Computed values

At the PET-OMat-S (machine-learned potential) level, Al2 Au1 Mg4 Pt3 (C2) shows a shear modulus (Hill average) of 34.62 GPa, a Young's modulus (Hill average) of 92.38 GPa, a highest zone-centre vibration of the computed cell of 398.3 cm⁻¹, a Poisson's ratio (Hill average) of 0.334, a longitudinal speed of sound in a polycrystal of 4.024 km/s and a transverse speed of sound in a polycrystal of 2.008 km/s.
At the PET-MAD-S 1.6 (machine-learned potential) level, Ga1 Ir1 Sc1 (P-6m2) shows a shear modulus (Hill average) of 49.96 GPa, a Young's modulus (Hill average) of 133.8 GPa, an elastic constant C11 of 261.3 GPa, an elastic constant C12 of 164.1 GPa, an elastic constant C13 of 70.01 GPa and an elastic constant C33 of 177.2 GPa.
At the SevenNet-0 (machine-learned potential) level, I6 La1 Rb1 Tl2 (R3) shows a shear modulus (Hill average) of 1.26 GPa, a Young's modulus (Hill average) of 3.59 GPa, an elastic constant C11 of 12.53 GPa, an elastic constant C12 of 10.33 GPa, an elastic constant C13 of 7.36 GPa and an elastic constant C33 of 6.25 GPa.
At the PET-MAD-S 1.6 (machine-learned potential) level, Al1 Cu1 Ga1 Zr1 (Pmmm) shows a shear modulus (Hill average) of 61.41 GPa, a Young's modulus (Hill average) of 154.4 GPa, a Poisson's ratio (Hill average) of 0.257, a longitudinal speed of sound in a polycrystal of 5.360 km/s, a transverse speed of sound in a polycrystal of 3.065 km/s and an elastic Debye temperature of 402.6 K.